PBEsol+D3(BJ) gives ordered SrAs₀.₂₅P₂.₇₅ (space group P1) (remark: doubtful: it relaxed to a cell whose proportions differ from the given one's by over 8%) an energy of formation of -0.64 eV/atom.